Relaxed structures from a DFT study of S on As's site at the As core of the 90° Shockley partial in AlAs (F-43m)

They can include metastable forms and reference structures, such as a clean host or a free molecule. Learned potentials proposed many of the starting structures, and made any amorphous part.

The defect in the dipole's cell (Al288As287S, charge +1), relaxed in r2SCAN:
576
Lattice="19.6482 -19.728 0.0167 22.0094 19.728 -0.0284 0 0 16.0645" pbc="T T T"
As 10.984 -10.297 0.011
As 24.895 -10.246 0.006
Al 20.3 -9.454 0.005
As 20.341 -6.992 0.007
As 27.224 -6.996 0.014
Al 22.662 -6.159 0.008
Al 29.531 -6.211 0.033
Al 8.62 -6.138 0.009
As 29.584 -3.765 0.046
As 8.537 -3.668 0.012
As 22.785 -3.7 0.01
Al 3.822 -2.868 0.001
Al 18.214 -2.885 0.004
Al 25.107 -2.857 0.004
As 18.566 -0.438 -0.001
As 25.436 -0.41 0
Al 1.113 0.417 0
Al 20.895 0.421 -0.006
As 28.182 2.835 0.011
As 35.466 2.827 -0.012
As 21.187 2.872 0.004
Al 23.524 3.71 0.006
Al 16.68 3.751 0.002
As 30.643 6.057 0.013
As 16.742 6.19 0.004
As 23.633 6.17 0.003
Al 32.974 6.932 -0.016
Al 19.048 6.999 0
Al 25.966 6.987 0.008
As 12.154 9.444 -0.012
As 19.066 9.449 -0.002
As 26.001 9.453 -0.004
Al 14.456 10.242 0.014
Al 21.37 10.281 -0.01
Al 28.332 10.267 0.001
As 14.427 12.687 0.042
As 21.329 12.74 -0.022
As 28.309 12.74 -0.015
Al 16.722 13.495 -0.02
Al 23.636 13.565 -0.022
As 3.458 -0.419 0.066
Al 7.986 0.433 0.056
Al 30.59 3.552 0.05
Al 31.886 -3.031 0.202
Al 14.071 0.635 0.169
As 32.376 -0.623 0.638
Al 11.52 0.647 1.533
As 34.7 -0.614 1.704
As 12.254 -3.609 1.87
Al 39.34 0.428 1.947
As 10.96 2.984 1.939
As 16.98 -16.848 1.993
Al 19.29 -16.018 2.008
As 19.173 -13.561 2.01
As 26.062 -13.519 1.996
Al 14.47 -12.781 2.009
Al 21.482 -12.737 2.014
As 14.474 -10.295 2.007
As 21.45 -10.278 2.013
As 28.334 -10.265 2.003
Al 16.81 -9.464 2.013
Al 30.65 -9.512 2.014
Al 9.825 -9.429 2.022
Al 23.755 -9.444 2.016
As 30.643 -7.087 2.021
As 16.857 -6.99 2.019
As 23.786 -6.989 2.017
As 9.84 -6.929 2.015
Al 19.196 -6.173 2.017
Al 26.095 -6.174 2.018
Al 12.189 -6.102 1.954
As 5.045 -3.675 2.016
As 19.327 -3.708 2.025
As 26.183 -3.718 2.017
Al 35.139 -3.031 1.979
Al 14.682 -2.859 1.982
Al 21.669 -2.867 2.018
Al 28.491 -2.922 2.035
As 28.76 -0.464 1.981
As 21.972 -0.413 2.021
Al 4.66 0.427 2.047
Al 17.508 0.418 2.015
Al 24.313 0.436 1.996
As 4.229 2.869 1.996
As 17.752 2.869 2.011
As 24.669 2.882 2.019
Al 34.18 3.567 1.992
Al 20.068 3.705 2.013
Al 27.042 3.685 2.023
Al 6.481 3.766 1.971
Al 13.235 3.826 2.004
As 34.14 6.067 1.988
As 13.293 6.25 2.008
As 20.174 6.162 2.01
As 27.129 6.153 2.018
Al 29.486 6.93 2.026
Al 8.702 7.03 1.964
Al 15.607 7.001 2.012
Al 22.489 6.999 2.01
As 15.613 9.44 2.016
As 29.515 9.424 2.006
As 22.524 9.46 2.002
Al 17.913 10.257 2.005
Al 24.842 10.288 2.002
As 17.874 12.707 1.995
As 24.817 12.753 1.99
Al 20.164 13.548 1.986
Al 27.139 13.584 1.994
As 20.051 16.006 1.964
Al 22.336 16.848 1.968
As 22.016 19.304 1.976
Al 32.936 -6.307 2.103
Al 7.366 -2.801 2.051
As 15.188 -0.429 2.053
As 31.745 2.756 2.116
As 32.893 -3.879 2.224
As 7.057 -0.346 2.174
Al 31.017 0.387 2.41
As 11.817 -0.42 3.741
Al 35.743 0.407 3.812
Al 11.183 -2.811 3.934
As 38.131 -0.425 3.887
As 20.448 -16.855 4.015
Al 22.744 -16.023 4.025
As 15.677 -13.575 4.011
As 22.629 -13.568 4.022
Al 18.002 -12.748 4.016
Al 24.921 -12.735 4.02
As 10.99 -10.289 4.026
As 17.979 -10.284 4.018
As 24.883 -10.287 4.022
Al 20.301 -9.46 4.021
Al 27.184 -9.484 4.016
Al 13.316 -9.426 4.009
As 20.343 -6.998 4.022
As 27.183 -7.05 4.024
As 13.341 -6.931 3.993
Al 29.499 -6.335 4.028
Al 22.66 -6.163 4.024
Al 15.698 -6.143 4.022
Al 8.685 -6.037 4.027
As 29.482 -3.921 4.019
As 36.292 -3.77 4.003
As 15.799 -3.666 4.032
As 22.782 -3.704 4.026
As 8.713 -3.511 4.034
Al 3.807 -2.876 4.015
Al 18.187 -2.87 4.03
Al 25.102 -2.875 4.024
As 3.485 -0.419 4.023
As 25.376 -0.419 4.02
Al 1.149 0.422 3.992
Al 20.883 0.424 4.047
Al 27.687 0.41 3.959
As 28.199 2.839 4.049
As 35.452 2.85 3.974
As 14.326 2.883 3.983
As 21.188 2.875 4.026
As 7.556 3.012 4.005
Al 16.631 3.702 4.014
Al 23.525 3.715 4.024
Al 37.793 3.69 3.966
Al 9.836 3.818 3.98
As 16.723 6.153 4.017
As 23.64 6.178 4.02
As 9.851 6.251 3.967
Al 32.986 6.943 4.004
Al 12.149 7.035 4.013
Al 19.032 6.977 4.016
Al 25.975 7.001 4.02
As 19.058 9.431 4.009
As 12.15 9.463 4.021
As 26.02 9.474 4.01
Al 14.47 10.209 4.035
Al 21.362 10.27 4.008
Al 28.357 10.3 4.009
As 21.325 12.729 3.994
As 28.363 12.793 3.998
Al 16.728 13.503 4.008
Al 23.63 13.558 3.995
As 23.514 16.017 3.978
Al 18.889 16.851 3.957
As 18.528 -0.42 4.069
Al 14.088 0.427 4.053
Al 30.615 3.609 4.118
As 30.644 6.095 4.064
As 14.458 12.637 4.063
Al 31.7 -3.052 4.221
Al 8.043 0.616 4.275
As 31.18 -0.636 4.741
Al 10.362 0.643 5.386
As 28.9 -0.611 5.827
As 34.852 -0.484 5.857
Al 39.311 0.417 5.911
As 10.972 2.962 5.947
As 16.961 -16.858 6.006
Al 19.279 -16.029 6.021
As 19.166 -13.569 6.027
As 26.061 -13.516 6.044
Al 14.513 -12.737 6.021
Al 21.476 -12.744 6.031
As 14.494 -10.264 6.014
As 21.444 -10.285 6.031
As 28.337 -10.263 6.026
Al 23.749 -9.453 6.028
Al 30.647 -9.49 6.049
Al 9.829 -9.425 6.034
Al 16.827 -9.45 6.024
As 16.87 -6.983 6.02
As 23.777 -7 6.034
As 9.843 -6.927 6.033
Al 19.208 -6.167 6.03
Al 26.088 -6.204 6.035
Al 12.19 -6.095 6.02
As 26.162 -3.754 6.039
As 5.019 -3.706 6.017
As 19.341 -3.706 6.029
As 12.25 -3.598 6.024
Al 28.475 -3.031 6.02
Al 21.684 -2.866 6.039
Al 35.139 -2.948 5.993
Al 7.329 -2.826 6.028
As 22.016 -0.416 6.045
Al 24.348 0.44 6.046
As 4.221 2.876 6.027
As 17.733 2.866 6.03
As 24.669 2.888 6.037
Al 20.059 3.7 6.033
Al 27.03 3.699 6.035
Al 34.277 3.685 6.021
Al 6.481 3.768 6.037
Al 13.246 3.768 5.975
As 13.287 6.205 6.009
As 20.168 6.159 6.028
As 27.127 6.165 6.033
As 34.197 6.151 6.009
Al 8.707 7.027 5.989
Al 15.599 6.98 6.025
Al 22.485 6.992 6.027
As 15.616 9.416 6.039
As 22.519 9.453 6.018
As 29.51 9.45 6.026
Al 17.915 10.242 6.017
Al 24.838 10.276 6.018
As 17.886 12.689 6.004
As 24.806 12.739 6.004
Al 20.168 13.554 5.998
Al 27.127 13.562 6.001
As 20.052 16.016 5.97
Al 22.339 16.856 5.982
As 22.022 19.315 5.96
As 30.643 -7.058 6.057
Al 32.951 -6.309 6.079
As 32.926 -3.876 6.131
Al 14.661 -2.838 6.064
As 6.801 -0.415 6.132
Al 4.508 0.419 6.076
Al 17.401 0.422 6.083
As 31.945 2.825 6.133
Al 29.474 6.967 6.052
As 15.005 -0.38 6.162
Al 32.631 0.445 6.369
As 10.346 -0.394 7.705
Al 35.98 0.389 7.839
Al 10.862 -2.821 7.949
As 20.435 -16.856 8.034
Al 22.729 -16.019 8.044
As 15.682 -13.567 8.033
As 22.631 -13.559 8.041
Al 18.006 -12.74 8.038
Al 24.916 -12.69 8.037
As 10.991 -10.282 8.046
As 17.981 -10.274 8.037
As 24.898 -10.243 8.039
Al 20.304 -9.452 8.04
Al 13.325 -9.449 8.028
Al 27.206 -9.437 8.033
As 13.371 -6.97 8.008
As 20.348 -6.988 8.042
As 27.233 -6.987 8.045
Al 15.721 -6.167 8.034
Al 22.67 -6.155 8.045
Al 8.62 -6.137 8.043
As 36.3 -3.802 7.979
As 8.536 -3.667 8.046
As 15.855 -3.702 8.033
As 22.806 -3.692 8.047
Al 3.82 -2.868 8.035
Al 18.223 -2.88 8.044
As 18.582 -0.433 8.043
As 25.575 -0.414 7.989
As 38.287 -0.437 7.953
Al 1.106 0.417 8.038
Al 27.968 0.416 7.995
As 35.477 2.821 8.012
As 7.63 2.892 8.021
As 21.191 2.874 8.041
As 28.241 2.859 8.02
As 14.353 3.032 8.025
Al 23.528 3.711 8.047
Al 37.799 3.697 8.001
Al 9.867 3.802 7.952
Al 16.677 3.754 8.038
As 9.851 6.235 7.994
As 16.74 6.192 8.04
As 23.634 6.17 8.039
Al 12.154 7.012 8.019
Al 19.045 7.002 8.035
Al 25.968 6.983 8.044
Al 32.99 6.952 8.023
As 12.152 9.445 8.034
As 26.002 9.45 8.03
As 19.064 9.453 8.033
Al 14.465 10.212 8.046
Al 21.368 10.283 8.025
Al 28.331 10.27 8.035
As 21.327 12.743 8.013
As 28.308 12.742 8.018
Al 16.732 13.482 8.006
Al 23.635 13.567 8.012
As 23.52 16.027 7.997
Al 18.901 16.828 7.982
Al 29.544 -6.201 8.061
As 29.611 -3.739 8.062
Al 25.137 -2.86 8.051
As 3.453 -0.419 8.102
Al 7.982 0.433 8.09
Al 20.919 0.421 8.052
Al 30.642 3.614 8.106
As 30.653 6.101 8.054
As 14.447 12.646 8.069
Al 31.942 -3.043 8.187
Al 14.067 0.637 8.204
As 32.534 -0.641 8.598
Al 11.518 0.647 9.564
As 34.795 -0.626 9.718
As 12.255 -3.607 9.903
As 16.978 -16.85 10.032
Al 19.289 -16.019 10.044
As 19.175 -13.56 10.045
As 26.063 -13.513 10.03
Al 14.476 -12.78 10.043
Al 21.484 -12.733 10.048
As 14.478 -10.294 10.041
As 21.457 -10.273 10.047
As 28.334 -10.253 10.039
Al 16.814 -9.461 10.047
As 9.841 -6.927 10.049
Al 12.19 -6.1 9.988
Al 35.176 -3.052 10.001
Al 14.683 -2.858 10.015
As 22.063 -0.411 10.05
Al 17.507 0.421 10.048
Al 24.446 0.418 10.041
Al 39.321 0.425 9.995
As 4.229 2.872 10.03
As 17.751 2.872 10.044
As 24.694 2.874 10.044
As 10.958 2.984 9.973
Al 34.194 3.561 10.028
Al 20.068 3.71 10.047
Al 6.481 3.771 10.005
Al 13.233 3.827 10.038
As 27.14 6.138 10.046
As 34.15 6.064 10.02
As 20.173 6.166 10.043
As 13.292 6.25 10.044
Al 8.702 7.04 9.999
Al 22.488 7.001 10.044
As 29.514 9.434 10.042
As 22.522 9.462 10.035
Al 17.911 10.261 10.041
Al 24.842 10.288 10.035
As 17.871 12.712 10.034
As 24.815 12.754 10.024
Al 20.162 13.552 10.022
Al 27.137 13.585 10.028
As 20.045 16.009 10.002
Al 22.331 16.851 10.004
As 22.003 19.306 10.015
Al 30.644 -9.487 10.054
Al 9.828 -9.426 10.059
Al 23.763 -9.434 10.051
As 30.637 -7.054 10.069
As 16.865 -6.987 10.052
As 23.803 -6.978 10.052
Al 32.95 -6.338 10.113
Al 19.206 -6.167 10.052
Al 26.113 -6.156 10.053
As 5.042 -3.674 10.05
As 19.348 -3.701 10.059
As 26.226 -3.698 10.06
Al 21.698 -2.859 10.059
Al 28.543 -2.897 10.077
Al 7.363 -2.801 10.085
As 15.188 -0.428 10.085
As 28.883 -0.444 10.077
Al 4.656 0.429 10.082
Al 27.066 3.663 10.062
Al 29.486 6.944 10.069
Al 15.607 7.001 10.051
As 15.613 9.438 10.06
As 32.939 -3.924 10.193
As 7.053 -0.345 10.208
As 31.766 2.758 10.152
Al 31.181 0.352 10.328
As 11.815 -0.421 11.772
As 38.104 -0.427 11.939
Al 35.691 0.371 11.917
As 20.451 -16.851 12.05
As 15.672 -13.585 12.046
Al 13.315 -9.43 12.042
As 13.342 -6.934 12.024
Al 3.804 -2.874 12.049
Al 11.182 -2.812 11.966
Al 1.141 0.423 12.029
As 35.443 2.824 12.014
As 14.326 2.882 12.014
As 7.557 3.015 12.037
Al 16.63 3.705 12.047
Al 37.781 3.678 12.005
Al 9.836 3.823 12.012
As 23.644 6.172 12.046
As 9.852 6.256 11.999
Al 32.988 6.932 12.039
Al 12.149 7.044 12.045
Al 19.031 6.981 12.05
Al 25.979 6.994 12.048
As 19.057 9.435 12.045
As 26.022 9.468 12.039
Al 21.36 10.273 12.042
Al 28.355 10.302 12.045
As 21.321 12.732 12.03
As 28.362 12.794 12.031
Al 16.722 13.512 12.048
Al 23.628 13.559 12.028
As 23.51 16.019 12.014
Al 18.88 16.853 12
Al 22.747 -16.016 12.059
As 22.636 -13.559 12.055
Al 17.998 -12.75 12.051
Al 24.929 -12.717 12.054
As 10.992 -10.297 12.059
As 17.982 -10.285 12.051
As 24.9 -10.264 12.055
Al 20.305 -9.456 12.054
Al 27.2 -9.444 12.051
As 20.356 -6.993 12.055
As 27.217 -6.999 12.063
Al 22.676 -6.151 12.06
Al 29.523 -6.218 12.076
Al 15.699 -6.143 12.054
Al 8.684 -6.037 12.061
As 29.547 -3.777 12.101
As 36.281 -3.763 12.058
As 15.803 -3.666 12.061
As 22.82 -3.693 12.062
As 8.712 -3.512 12.066
Al 18.191 -2.869 12.056
Al 25.15 -2.853 12.083
As 3.479 -0.417 12.057
As 18.544 -0.419 12.088
As 25.522 -0.41 12.08
Al 14.085 0.427 12.084
Al 20.907 0.421 12.055
As 28.208 2.835 12.093
As 21.195 2.873 12.05
Al 23.537 3.707 12.051
As 30.648 6.091 12.092
As 16.723 6.156 12.055
As 12.149 9.473 12.052
Al 14.467 10.224 12.076
As 14.448 12.654 12.108
Al 31.82 -2.994 12.152
S 32.034 -0.703 12.157
Al 27.907 0.369 12.199
Al 30.599 3.603 12.15
Al 8.044 0.619 12.306
Al 10.364 0.644 13.417
As 16.958 -16.859 14.043
As 14.484 -10.283 14.045
As 5.019 -3.706 14.048
As 34.764 -0.462 13.99
Al 39.292 0.413 13.956
As 10.973 2.964 13.977
Al 13.248 3.769 14.005
As 34.174 6.099 14.043
As 13.289 6.206 14.037
Al 8.709 7.036 14.02
As 22.52 9.451 14.048
Al 24.839 10.274 14.046
As 17.879 12.695 14.043
As 24.807 12.738 14.034
Al 20.162 13.557 14.035
Al 27.127 13.562 14.034
As 20.044 16.018 14.012
Al 22.332 16.858 14.018
As 22.011 19.316 13.998
Al 19.276 -16.028 14.054
As 19.167 -13.567 14.06
As 26.064 -13.511 14.075
Al 14.49 -12.762 14.054
Al 21.479 -12.738 14.063
As 21.453 -10.277 14.063
As 28.34 -10.252 14.057
Al 16.818 -9.46 14.055
Al 30.647 -9.47 14.075
Al 9.828 -9.431 14.065
Al 23.759 -9.435 14.06
As 16.866 -6.991 14.051
As 23.802 -6.979 14.068
As 30.64 -7.035 14.086
As 9.842 -6.931 14.064
Al 19.204 -6.171 14.058
Al 26.114 -6.152 14.073
Al 32.934 -6.249 14.114
Al 12.189 -6.098 14.051
As 19.339 -3.709 14.055
As 26.24 -3.7 14.088
As 12.25 -3.601 14.054
Al 21.683 -2.868 14.06
Al 35.129 -2.906 14.051
Al 7.33 -2.825 14.059
Al 14.66 -2.839 14.092
Al 28.541 -2.81 14.113
As 22.012 -0.418 14.058
As 29.156 -0.449 14.149
Al 4.511 0.421 14.106
Al 17.402 0.42 14.1
Al 24.349 0.428 14.053
As 31.885 2.717 14.129
As 4.224 2.878 14.058
As 17.736 2.864 14.058
As 24.668 2.882 14.064
Al 34.229 3.614 14.051
Al 20.062 3.697 14.057
Al 27.03 3.7 14.076
Al 6.484 3.772 14.068
As 20.17 6.157 14.056
As 27.125 6.166 14.064
Al 15.597 6.989 14.061
Al 22.488 6.989 14.054
Al 29.474 6.957 14.083
As 15.612 9.429 14.079
As 29.51 9.443 14.057
Al 17.913 10.248 14.052
As 32.897 -3.804 14.172
As 6.804 -0.414 14.163
As 15.006 -0.381 14.188
Al 32.332 0.265 14.272
As 10.35 -0.394 15.736
Al 35.942 0.392 15.914
As 13.366 -6.977 16.039
As 36.281 -3.791 16.03
Al 10.863 -2.82 15.98
As 38.26 -0.435 15.999
Al 27.803 0.379 15.971
Al 37.787 3.698 16.033
Al 9.869 3.803 15.982
As 9.853 6.236 16.022
Al 12.157 7.012 16.046
As 23.523 16.025 16.026
Al 18.886 16.832 16.024
As 20.437 -16.856 16.064
Al 22.73 -16.02 16.074
As 15.676 -13.567 16.064
As 22.631 -13.56 16.071
Al 18.001 -12.742 16.068
Al 24.915 -12.692 16.068
As 17.977 -10.277 16.068
Al 13.318 -9.459 16.057
Al 27.202 -9.441 16.065
Al 15.715 -6.172 16.063
As 15.849 -3.706 16.062
As 7.632 2.892 16.051
As 14.355 3.031 16.055
